DFT results

Crystal, Space group, experiment, Functional, Remark, Total magnetic moment per atom [μB per atom]
Mg2ZrO4, C2/m, -, r²SCANh, -, 0.00
triclinic GaIn5Mg4, P-1, -, r2SCAN, -, 0.00
tetragonal AgNdTe2, P-421m, -, r²SCANh, 4f moments left out, 0.00
monoclinic Y4Te7, C2/m, -, r²SCAN+rVV10, -, 0.00
CuCr2O4, I41/amd, "saturation moment per atom = 0.071 μB (tetragonal spinel (c/a < 1), approximate)", HSE06, -, 0.00
orthorhombic Zr4BN, Imma, -, r2SCAN, -, 0.00
monoclinic ZnCu2GeSeS3, Cm, -, r2SCAN, -, 0.00
monoclinic CaGeTe2, Pm, -, HSE06, -, 0.00
TiFe7, Pmmm, -, r2SCAN, -, 2.00
monoclinic Sr2Ge3O8, C2/m, -, r2SCAN, -, 0.00
In3SbTe2, Immm, -, r2SCAN, -, 0.00
tetragonal MgTl2F4, I4/mmm, -, r2SCAN, -, 0.00
Nb2SbO6F, Imma, -, r2SCAN, -, 0.00
rhombohedral In2Ti2N, R-3m, -, r2SCAN, -, 0.00
SnTe, Pnma, -, rev-vdW-DF2, -, 0.00
monoclinic InB3O6, C2, -, r²SCANh, -, 0.00
monoclinic MoGdO5, P21/c, -, r2SCAN, the magnetic order is undecided, 0.00
tetragonal Cr4CaC4, I4/m, -, PBEsol, -, 0.00
InI2, Pnna, -, HSEsol, -, 0.00
monoclinic FeCu2Na3O6, C2/m, -, r²SCAN+U, -, 0.00
rhombohedral Mo2TaC2, R-3m, -, r2SCAN, -, 0.00
Ba2Sr3CaMg2Si4O16, P3m1, -, r2SCAN, -, 0.00
Pb3O4, Pbam, -, HSE06, -, 0.00
triclinic Al4Fe3Mn2, P1, -, r2SCAN, -, 0.00